## Sr2RuO5 (space group Pnma)
HSE results
calculated direct gap E_g^dir: 1.54 eV